Computed values

Q: What does hybrid DFT (HSE06) give for LiFeS2 in I-42d?
A: The calculated E_g^dir is 2.672 eV and the highest spin magnetic moment among all atomic sites is 3.778 Bohr magnetons.

Task: estimate the DFT-PBEsol result for GaRhCr in P3m1 (remark: doubtful; without LO-TO splitting).
Answer: maximum zone-center phonon frequency (no LO-TO splitting) 267 cm⁻¹

Task: estimate the DFT (r2SCAN) result for WK2Cl4I2 in I4/mmm.
Answer: E_form -1.30 eV/atom

Q: What does PBEsol+DMFT give for CoIrScB2 in I-4m2?
A: The max. long-lived d moment (PM state) is 0.086 Bohr magnetons, the max. instantaneous d moment is 1.415 Bohr magnetons and the effective mass enhancement is 1.118.

Task: estimate the BEEF-vdW result for Cu5Pt3 in I-4m2.
Answer: mean atomic volume 13.8 A^3/atom

Q: What does DFT (r2SCAN) give for Ru6Rh in R-3m?
A: The mean atomic volume is 13.6 A^3/atom.

Task: estimate the DFT-PBEsol result for NiCu3PdSc in R3m (+1.5% biaxial strain in the (0001) plane, other dimensions held).
Answer: electronic density of states near the Fermi level (within about 0.2 eV) 0.453 states/eV per atom, strain energy 6.196 meV atom⁻¹ and average in-plane stress (tensile positive) 5.091 GPa

Q: What does DFT (r2SCAN) give for Hf2Zr2C3N in R-3m?
A: The mean atomic volume is 12.6 A^3/atom.

Task: estimate the hybrid DFT (HSE06) result for GeIn2S4 in C2/m.
Answer: calculated E_g^dir 1.735 eV

Task: estimate the PBE0 result for Ba2TeSe2 in I4/mmm.
Answer: photon energy at which the absorption coefficient reaches 10 μm⁻¹ 3.338 eV, R at 589 nm 20.39 %, refractive index at 589 nm 2.647, imaginary part of the refractive index at 589 nm 0.000, refractive index at 193 nm 1.933 and imaginary part of the refractive index at 193 nm 1.392

Q: What does PBEsol+DMFT give for Co3Pt in I4/mmm (-4.5% uniaxial strain along [001])?
A: The max. long-lived d moment (PM state) is 0.951 Bohr magnetons, the max. instantaneous d moment is 1.675 Bohr magnetons and the effective mass enhancement is 2.400.

Task: estimate the DFT-PBEsol result for KVN2 in Fd-3m (remark: without LO-TO splitting).
Answer: maximum zone-center phonon frequency (no LO-TO splitting) 1089 cm⁻¹

Q: What does DFT (LDA) give for Al2Ba2O5 in P4/mmm (on the lattice of Ba2Sc2O5) (remark: doubtful)?
A: The m_h* (harmonic average over directions) is 0.997 mₑ.

Task: estimate the hybrid DFT (HSE06) result for Cu4In3Bi in C2/m.
Answer: electronic density of states near the Fermi level (within about 0.4 eV) 0.326 states/eV per atom

Task: estimate the HSE06@PBE result for Sn5Ge3O8 in P4mm (+2.4% biaxial strain in the (001) plane, other dimensions held).
Answer: calculated E_g^dir 1.998 eV

Task: estimate the DFT (r2SCAN) result for CaAu4Bi4 in I4/m (remark: without LO-TO splitting).
Answer: maximum zone-center phonon frequency (no LO-TO splitting) 181 cm⁻¹